Within HSE, Sb on N's site in wurtzite AlN (P63mc) (charge -1, spin 1/2, about Cs symmetry, nucleus: N with 4 Al at 1.86 to 1.93 Å, 1.93 Å from the atom with the most spin) is found to have a N_p↑ − N_p↓ in the atom's PAW sphere of 0.017 electrons.
Within LAK on r2SCAN geometries, an O atom (bonded to 3 In; to 3 In and 1 Zn without the defect; 3.74 Å from the defect) at an O vacancy (charge +2; the missing O was bonded to 1 In and 2 Zn; nearest metals In at 2.2 Å, Zn at 2.3 Å, Zn at 2.5 Å, In at 3.2 Å and In at 3.7 Å) in a-InZnO (In:Zn = 5:1) (remark: such values missed their lab check; a learned potential made the glass) is found to have a ¹⁷O quadrupole coupling constant (C_Q) of 4.96 MHz.
A complex of substitutional silver on the zinc site and an oxygen-site vacancy in wurtzite ZnO (P6₃mc, no. 186) (q = 0, S = 1/2, approximate Cs symmetry) was studied in DD-PBE0 on HSE06 geometries (remark: this charge is never the stable one), where its sum of Ag atomic spin populations equals 0.19 electrons, its sum of O atomic spin populations equals 0.38 electrons and its sum of Zn atomic spin populations equals 0.43 electrons.
Within HISS, vacant O site near the boundary between HfO₂ and GaN(0001) (HfO₂/GaN interface #1 (Ga-polar, (0001)), 3.3 Å on the amorphous HfO₂ side, bonded to 4 Hf) (remark: one site in one model; one charge is only metastable; the glass itself may hold the carrier; not converged with the cell's size; the same calculation in HSE06 missed its lab check) is found to have an ε(0/-1) − E_VBM, GaN of 4.34 eV and an ε(-1/-2) − E_VBM, GaN of 4.30 eV.
isolated Hf(ads) at step B (triangular microfacet) of Pt(111) was studied in transition-state theory on PBEsol (remark: the same calculation in r2SCAN+rVV10 missed its lab check on barriers; the adatom is metastable, as it's lower once it enters or rearranges the surface; the prefactor is assumed, and may be tenfold off; only a scale, as the barrier is under 3 kT), where its exchange rate per path for step descent at 100 °C equals 2e+11 s⁻¹, its exchange rate per path for step descent at 250 °C equals 3.9e+11 s⁻¹ and its exchange rate per path for step descent at 400 °C equals 5.8e+11 s⁻¹.
The etch step (*As)(*AsH)(*F)InF2 → the surface without it + InF3(g) (InF3 leaving; once the site has reacted with 3 HF) on clean InAs(110) (cell area 1.57 nm²) was studied in ωB97M-V//r2SCAN+rVV10 (remark: not checked against measurements; it's only for a move to another site), where its surface reaction energy before product desorption equals 0.20 eV.
Within HSE06 on r2SCAN+rVV10 geometries, N-substituted o-ZrO₂ (Pca2₁, polar) with N on 3.12% of anion sites and compensating vacancies on 1.56% of O sites (in-plane lattice fixed to that of the (001)-oriented polar phase under -2% biaxial strain, own lowest-energy orientation, Zr₃₂O₆₁N₂ supercell) (remark: not checked against measurements) is found to have a HOMO energy relative to the polar Pca2_1 film, anion-aligned of -0.02 eV and an E_CBM − E_CBM(polar Pca21 film), aligned at the anions of -0.05 eV.
a single Si adatom on Ag(100) was studied in GGA-PBEsol (remark: not checked against measurements), where its energy of adsorption from the free atom (negative for stable adsorption) equals -4.449 eV.
Sn(NMe2)4 adsorbed on a free monolayer of h-BN (molecular adsorption, coverage 0.74 nm⁻²) was studied in r2SCAN+rVV10, where its net QTAIM charge of the adsorbate equals 0.01 e and its adsorbate-induced shift of the vacuum level equals -0.26 eV.
The etch step (*O)SiF3 + Cl(g) → *O• + SiClF3(g) (Cl• breaking the last Si-O back bond, from the Si side; once the site has reacted with 2 HF) on amorphous SiO₂ film surface carrying 4.1 fluorine atoms per nm² (1.45 nm² cell, Si site starting with 1.56, 1.57 and 1.57 Å bonds to F and one 1.60 Å bond to O) was studied in HSE06-D3(BJ)//r2SCAN+rVV10 (remark: not checked against measurements; one patch of a glass that a learned potential made; one site of one small amorphous model; the surface is metastable, as it has a lower form), where its desorption energy (E_des) of the gas-phase product equals 0.53 eV.
Within r²SCAN, substitutional silicon on the yttrium site in bixbyite Y₂O₃ (Y site, CN = 6 (O), d_avg = 2.28 Å, M = 0 μB (q = -1), 1 μB (q = -2), metastable at q = -1) (remark: it has rearranged away from the named sites; the host also self-traps holes; such energies were too low in their lab check) is found to have a classical (Franck-Condon) emission energy for radiative hole capture at charge -2 of 3.02 eV.
the previously adsorbate-free (110) face of rutile-structure GeO₂ loaded with 0.9 HCl per square nanometer (cell area 1.07 nm²) was studied in r2SCAN+rVV10 (remark: from a provisional projection; sensitive to the slab's thickness), where its average ICOHP of the H-O bonds for added H coordinated to 1 O equals -8.86 eV and its mean BO(H–O) by ICOBI, added H bonded to 1 O equals 0.72.
the reaction CH3OH* → CH3* + OH* on Ru(0001) precovered with 2.9 tmm per nm² (1.02 nm² cell, tmm: trimethylenemethane) was studied in harmonic transition-state theory on rev-vdW-DF2 (remark: this method missed its lab check on clean surfaces' barriers; a lower path, on which other bonds change too, may exist; only an estimate, as no saddle converged), where its log10 k_fwd (s⁻¹) at 200 °C equals -8.0, its log10 k_fwd (s⁻¹) at 300 °C equals -4.8, its log10 k_fwd (s⁻¹) at 400 °C equals -2.5, its base-10 logarithm of the per-site reverse rate constant in s⁻¹ at 300 °C and unit coverages equals -8.2 and its log10 of the reactive sticking coefficient at 300 °C, neglecting site blocking by the layer equals -17.6.
Within RPBE on rescaled r2SCAN geometries (VASP), Ir on Au's site at the coherent twin boundary on (111) in Au (Fm-3m) (remark: not checked against measurements) is found to have a segregation energy at the site closest to the fault plane (negative = bound) of 0.055 eV and a segregation energy at the lowest-energy site near the fault (negative = bound) of 0.038 eV.
Within HSE, interstitial O near the interface of HfSiO4 on Si(001) (0.8 Å into the Si from interface 2, the lower (001) face of Si against HfSiO4, bonded to 2 Si at charge 0, bonded to 1 Hf + 1 Si at charge -2) (remark: one site in one model; one charge is only metastable; includes a wider rearrangement of the stack; the defect moves or rebonds away from this site; its depth differs with its charge; this method missed its lab check; includes rebonding) is found to have a configuration-coordinate difference ΔQ between the 0 and -2 charge states of 16.6 amu^½ Å.
Within r²SCAN, HfO₂:Be (Pca2₁, 3.12% cation-site substitution, 1.56% of O sites vacant for charge balance) (epitaxially strained to the (001) plane of the polar phase at +2% biaxial strain, in its own lowest-energy orientation, single Hf₃₁BeO₆₃ SQS) (remark: not checked against measurements) is found to have a total energy relative to the ferroelectric orthorhombic (Pca2_1) film of -6.1 meV per formula unit.
Within r2SCAN+rVV10, a 4-atom Mg cluster on bare W-terminated WC(0001) (minimum-energy surface-parallel geometry) is found to have a smallest Mg-Mg separation within the cluster of 2.89 Å, a shortest distance to a surface W atom of 2.82 Å, a net Bader charge of the cluster of 4.00 e, a Hirshfeld-partitioned net spin moment on the supported cluster of 0.0 μB and a cluster–substrate binding energy excluding the relaxation of the detached cluster (positive = bound) of 7.87 eV.
Within r²SCAN, HfO₂:(Gd,F) in the polar Pca2₁ phase, 6.25% cation-site Gd and 3.12% anion-site F (zero external stress, one special quasi-random Hf₃₀Gd₂O₆₂F₂ cell, domain-wall-free switching with interchange of the spacer and polar layers) (remark: not checked against measurements) is found to have a ΔE between final and initial polarization states, E_final − E_initial, with dopants kept on their original sites of 30.7 meV per formula unit and a P_s = ΔP/2 along the c axis of 48.5 μC/cm².
Within r2SCAN-D4//rev-vdW-DF2, solid Mo(dmamp)2(NtBu)2 (molecular crystal, space group P-1, 2 formula units per primitive cell, hypothetical packing copied from the W analogue) (remark: the same calculation in rev-vdW-DF2 missed its lab check on differences between like compounds; melting and decomposition are ignored; this method overstates metal-organics' vapor pressures, on average over tenfold) is found to have a decadic logarithm of the saturation pressure p_sat in Pa at 25 °C of -0.9, a decadic logarithm of the saturation pressure p_sat in Pa at 100 °C of 3.0, a decadic logarithm of the saturation pressure p_sat in Pa at 150 °C of 4.7, a decadic logarithm of the saturation pressure p_sat in Pa at 200 °C of 6.1 and an equilibrium sublimation temperature at p = 1 Torr of 354 K.
Within r²SCAN, a Zn atom (neighbours O at 1.89, 2.09 and 2.11 Å; H at 1.67 Å; nearest metal Ga at 2.70 Å; 1.67 Å from the defect) at an O vacancy holding one H (charge -1; as H on metal; the missing O was bonded to 2 Ga and 1 Zn; nearest metals Ga at 1.4 Å, Ga at 1.8 Å, Zn at 2.8 Å, Ga at 3.2 Å and Ga at 3.3 Å) in a-GaZnO (Ga:Zn = 5:1) (remark: such values missed their lab check; a learned potential made the glass; metals trap two of the electrons) is found to have a ⁶⁷Zn quadrupolar coupling constant C_Q of -26.5 MHz and a quadrupolar asymmetry parameter η_Q of 0.24.
Substitutional carbon on the lanthanum site in A-type La₂O₃ (N↑ − N↓ equivalent to 1 μB at q = -2 and 2 μB at q = -3, higher-lying local minimum at q = -2) was studied in DD-r2SCAN (remark: one charge is never the lowest (negative U); the same atoms are lower as another defect), where its E(3−/2−) - E_VBM equals 3.92 eV and its E_CBM - E(3−/2−) equals 2.11 eV.
Within harmonic transition-state theory on r2SCAN+rVV10//rev-vdW-DF2, Ni(N,N,N',N'-tetramethylethylenediamine)Cl₂* + Al(CH₃)₃* → Ni(N,N,N',N'-tetramethylethylenediamine)Cl* + Al(CH₃)₃Cl* on Al-terminated NiAl(100) (tmeda: tetramethylethylenediamine) (remark: the same calculation in rev-vdW-DF2 missed its lab check on barriers; the barrier may be far too high, as the path may not begin at the reactant's lowest pose; only an estimate, as no saddle converged) is found to have a log10 of the forward rate constant in s⁻¹ at 200 °C, per site at unit coverages of 9.3, a log10 of the forward rate constant in s⁻¹ at 300 °C, per site at unit coverages of 10.0 and a log10 of the forward rate constant in s⁻¹ at 400 °C, per site at unit coverages of 10.5.
The ligand transfer F* + HI → I* + HF, which hands I to a top Al atom (originally bonded to 5 F) on α-AlF₃(011̄2), five-coordinated site (cell area 1.92 nm²) was studied in rev-vdW-DF2//r2SCAN+rVV10 (remark: r2SCAN+rVV10 missed its lab check on barriers; a lower path may exist; no saddle was found), where its forward activation barrier starting from the adsorbed reactant equals 1.24 eV.
Within r2SCAN molecular dynamics, the recoil ejection of Hf from the surface of Cl-exchanged hydroxylated monoclinic HfO₂(1̄11) slab with 2.3 terminal and 2.3 bridging OH nm⁻² and 3.1 Cl nm⁻² in place of OH (kick along the outward normal to the Hf atom, which has 5 Hf-O and 2 Hf-Cl bonds to the surface and lies 1.83 Å below the highest atom, 1.31 nm² cell at 0 K, one trajectory after a recoil of 20.13 eV, the departing fragment being the kicked atoms with any ligands that hung on them, less any that have broken away) is found to have a Δz of the departing fragment at 167.8 fs of 3.50 Å, a Δz of the departing fragment at 215.8 fs of 4.01 Å, a Δz of the departing fragment at 253.3 fs of 4.52 Å and a Δz of the departing fragment at 292.3 fs of 5.00 Å.